Calculated properties

r²SCAN gives the C_O–C_O pair in monoclinic HfZrO₄ (space group Pc) (polar orthorhombic phase, Hf and Zr in alternate (001) planes, charge -2, on the O site with 2 Hf at 2.12 to 2.24 Å and 2 Zr at 2.15 to 2.26 Å and the O site with 2 Zr at 2.03 to 2.16 Å and 1 Hf at 2.13 Å) a Bader charge of one Zr atom 2.0 Å from the defect center of 2.41 e, a Bader charge of one Hf atom 2.1 Å from the defect center of 2.43 e, a Bader charge of one Zr atom 2.4 Å from the defect center of 2.53 e, an average Bader charge of 2 O atoms 2.6 Å from the defect center of -1.33 e, a Bader charge of one Zr atom 2.9 Å from the defect center of 2.42 e and a Bader charge of one Hf atom 3.0 Å from the defect center of 2.55 e.
r2SCAN on r2SCAN+rVV10 geometries predicts that a surface Zr atom (bonded to 4 O and 2 F; 1.1 Å below the surface's top heavy atom; one of 4 alike) of monoclinic ZrO₂(001) after fluorination, with 7.5 F atoms/nm² in bridge sites has a net Bader charge of the zirconium atom in the ground state of 2.66 e and a Zr Bader charge (core-hole state, incl. hole charge) of 2.74 e.